DFT results

Calculations on an adlayer of OH on Ir(100) (1.19 nm² cell) with optB88-vdW//rev-vdW-DF2 (remark: lies above a mixture of thinner and denser layers in rev-vdW-DF2) yield a mean formation energy per adsorbate (3.4 per nm², against H2O(g) and H2(g)) of -0.51 eV, a mean formation energy per adsorbate (8.4 per nm², against H2O(g) and H2(g)) of -0.41 eV and a mean formation energy per adsorbate (10.1 per nm², against H2O(g) and H2(g)) of -0.33 eV.
Calculations on the reaction CH3CH2OH* → CH3CHOH* + H* on Ru(0001) precovered with 2.0 CH2CHCHCH2 per nm² (1.02 nm² cell) with rev-vdW-DF2 (remark: this method missed its lab check on clean surfaces' barriers; it binds differently on the clean surface) yield an energy of the transition state less that on the clean surface, both relative to the gas of 0.31 eV.
With r2SCAN-D4/SMD//B3LYP-D4 with 12 explicit outer waters, we obtain for [Rh(H$_{2}$O)$_{6}$]³⁺(aq) + C$_{6}$H$_{5}$N$_{3}$(aq) ⇌ [Rh(C$_{6}$H$_{5}$N$_{3}$)(H$_{2}$O)$_{5}$]³⁺(aq) + H$_{2}$O (ligand, in any protonation state: benzotriazole) (remark: the same calculation in ωB97M-V/SMD missed its lab check; the method's mean absolute error on like measurements is 2.9 log units) a log10 of the binding constant at 25 °C of 7.8.
Calculations on an O atom (bonded to 2 In and 1 Ga; 2.83 Å from the defect) at an O vacancy with one H 3.9 Å away (charge -1; as H on metal; the missing O was bonded to 1 In, 2 Ga and 1 Zn; the metals nearest to the vacant site are Zn at 1.5 Å, Ga at 1.8 Å, Ga at 2.1 Å, Zn at 2.6 Å and In at 3.6 Å) in amorphous multicomponent oxide with In, Ga and Zn cations in a mole ratio of 2:3:1 with r²SCAN (remark: not checked against measurements; a learned potential made the glass; metals trap two of the electrons, and in HSE06 such forms are almost never as stable as charge +1; without the cell's charged background, about 0.2 eV higher per unit of positive charge; with the core hole its sign may differ) yield an initial-state O 1s binding-energy shift (relative to its element's mean in the defect-free film) of -0.25 eV and an initial-state O 1s binding-energy shift (relative to the same atom without the defect) of 0.02 eV.
Calculations on a surface Co atom (bonded to 9 Co, and to W of the adsorbate; 0.1 Å below the adsorbate-free surface's top heavy atom) beside the adsorbed product of the step WCl5 → WCl4* + Cl* on uncovered (0001) face of cobalt (coverage 1.19 per nm²) with RPBE ΔSCF on r2SCAN+rVV10 geometries (remark: its lab check passed, but had no case like this; the program warned about the relaxation's electronic state; its calibration, in a metal, may not carry over; the product may have lower forms; about the mean of a spin-split line) yield a core-level Co 2p3/2 binding energy (from the Fermi level, calibrated to one measured line) of 778.61 eV.
With optB88-vdW//rev-vdW-DF2, we obtain for atomic Si adsorbed on Si-terminated TaSi2(10-12) precovered with 7.9 Si per nm² (1.53 nm² cell) (remark: the same calculation in rev-vdW-DF2 missed its lab check on clean surfaces) a formation energy (against SiH4(g) and H2(g)) of 0.13 eV and a change in adsorption energy from the clean surface (positive if weaker) of 0.38 eV.
With r²SCAN, we obtain for a Zn atom (bonded to 4 O; 3.17 Å from the defect) at interstitial H (charge -1; as H on metal; nearest metals Zn at 1.9 Å, In at 1.9 Å, Zn at 2.2 Å, Zn at 2.5 Å and Zn at 3.2 Å) in amorphous multicomponent oxide with In, Ga and Zn cations in a mole ratio of 1:1:4 (remark: not checked against measurements; a learned potential made the glass; usually not the lowest form at this charge; includes a lasting rearrangement of the glass; without the cell's charged background, about 0.2 eV higher per unit of positive charge; with the core hole its sign may differ) an initial-state Zn 1s binding-energy shift (relative to its element's mean in the defect-free film) of 0.07 eV and an initial-state Zn 1s binding-energy shift (relative to the same atom without the defect) of -0.09 eV.
Calculations on a Co-on-Si substitution in zinc-blende silicon carbide (net spin 3 μB at charge 0 and 4 μB at charge -1, in a metastable form at charge 0) with HISS (remark: the spin is unsure; such values missed their lab check) yield a vertical emission energy if radiative (electron capture at charge 0) of 1.36 eV, a vertical photoionization energy (electron release from charge -1) of 1.97 eV, a vertical emission energy if radiative (hole capture at charge -1) of 0.78 eV and a vertical photoionization energy (hole release from charge 0) of 1.40 eV.